Computed values

HSE06 run on AgVO3 (silver metavanadate) in C2/c (remark: doubtful: this method may have relaxed the cell to another structure than the given one) finished: computed widest gap near the Fermi level = 3.519 eV, computed gap between filled and empty levels = 3.519 eV
r2SCAN+rVV10+SOC run on Zr2NiCu in P21/m, (001) surface, 5.9 Å film finished: work function = 3.2 eV
PBEsol run on CsGaBr4 (cesium tetrabromogallate) in Pnma, (100) surface, d_slab = 12.2 Å finished: ionization energy = 6.7 eV
PET-MAD-S 1.6 (machine-learned potential) run on Pd4In3Al in R3, neutral V(Al), 32-atom host supercell, chemical potentials taken from the elemental phases finished: defect formation energy = 2.2 eV
PET-OMAD-S (machine-learned potential) run on Ti3SnN in Cmcm, neutral V(Ti) (15-fold site), 30-atom host supercell, chemical potentials taken from the elemental phases finished: defect formation energy = 2.7 eV
SevenNet-l3i5+D3(BJ) (machine-learned potential) run on ZnAs2F12 in P-1, Cl(F) (site 6 of 6), substituted fraction x = 1/36 finished: substitution energy = 2.1 eV
LDA+SOC run on MgLa2Y in I-4m2 finished: density of states within about 0.2 eV of the Fermi level = 1.555 states/eV per atom, mean Fermi velocity = 2.490 10⁵ m/s
MS-B86bl run on Zr8ZnN4 in P-1 finished: density of states within about 0.4 eV of the Fermi level = 0.571 states/eV per atom
PBEsol run on HgGa2Po4 in I-42m finished: computed band gap = 0.0 eV
PBEsol+DMFT run on TaMnPt2 in P4/mmm finished: largest lasting moment of a d shell in the paramagnet = 2.098 μB, largest instantaneous moment of a d shell = 2.746 μB
HISS+SOC run on (001) CsKO surface in C2/m, d_slab = 6.8 Å finished: electron affinity = 0.9 eV
r²SCAN run on HgSb2 in I41/amd finished: computed band gap = 0.0 eV
PBEsol run on (110) Fr2Te3 surface in Cmc21, d_slab = 6.9 Å finished: electron affinity = 3.0 eV
r²SCAN run on Ti2C (dititanium carbide) in I41/amd, Fe(Ti), substituted fraction x = 1/16 (remark: doubtful: it includes the strain energy of another functional's geometry) finished: substitution energy = 2.2 eV
HSE06 run on BaPb3SeS3 in I4/mmm finished: energy of formation = -1.0 eV/atom
PBEsol run on Fe5Co3Pd2 in C2/m finished: density of states within about 0.4 eV of the Fermi level = 0.871 states/eV per atom, spin polarisation near the Fermi level = -53.54 %, largest spin moment on one atom = 2.762 μB
r2SCAN+rVV10 run on RuPt2Ni2Al5 in P4mm, neutral Pt(Ni) (14-fold site), 40-atom host supercell, chemical potentials taken from the elemental phases finished: defect formation energy = -0.8 eV
PBEsol+DMFT run on Fe5Si in P4/mmm finished: largest lasting moment of a d shell in the paramagnet = 2.024 μB, largest instantaneous moment of a d shell = 2.443 μB
HSE06 run on Rb2KP in Cmcm finished: lattice constant a = 5.781 Å, lattice constant c = 10.68 Å, density = 2.589 g/cm³, mean distance to the nearest neighbour = 3.441 Å, mean distance from P to its 11 nearest neighbours = 3.622 Å
PBEsol run on In2GaAl3P6 in P3m1, Hf substituting for In (site 1 of 2), 1 in 6 (remark: doubtful) finished: net spin moment of the cell = 0.448 μB, largest spin moment on one atom = 0.144 μB
PET-OMat-S (machine-learned potential) run on Y4SbBi3 in P2/c, Se(Bi) (site 3 of 3), substituted fraction x = 1/12 finished: substitution energy = -1.8 eV
r2SCAN+rVV10 run on (11-20) ZnAlAsS surface in R3m, d_slab = 5.9 Å finished: electron affinity = 4.3 eV
rMS-RPBEl run on (001) LuVO3 perovskite surface, d_slab = 5.1 Å finished: ionization energy = 3.5 eV
HSE06+D3(BJ) run on Zr2TaTe6 in C2/m finished: volume = 27 Å³/atom
HSE06 run on (010) Rb2SnZn2Te4 surface in C2/m, d_slab = 6.7 Å finished: computed band gap = 1.7 eV
PBEsol run on Ru2CoNi in R-3m finished: longitudinal speed of sound in a polycrystal = 6.649 km/s, transverse speed of sound in a polycrystal = 3.774 km/s, elastic Debye temperature = 545.9 K
PBEsol run on Mn3AlB4 in Pmmm, neutral Al-on-B antisite (3-fold site), 32-atom cell finished: density of states within about 0.4 eV of the Fermi level = 0.525 states/eV per atom, spin polarisation near the Fermi level = 9.32 %, net spin moment of the cell = 7.24 μB, largest spin moment on one atom = 1.354 μB
r²SCAN run on (10-10) MgYAu2 surface in P63/mmc, d_slab = 4.0 Å finished: density of states within about 0.2 eV of the Fermi level = 0.659 states/eV per atom
r2SCAN+SOC run on MgZrGa2 in P4/mmm, Zn(Ga), substituted fraction x = 1/16 finished: substitution energy = 0.2 eV
r2SCAN+rVV10 run on Ce5Fe2B6 in R-3m, neutral V(Ce) (14-fold site), 52-atom host supercell (remark: doubtful: this method may have relaxed the cell to another structure than the given one) finished: density of states within about 0.4 eV of the Fermi level = 1.054 states/eV per atom
r²SCAN run on (11-20) In4AlP4Sb surface in Cm, d_slab = 8.4 Å finished: electron affinity = 3.8 eV
HSE06 run on YCuMoWO8 in P1 finished: median energy of the optical transitions = 6.758 eV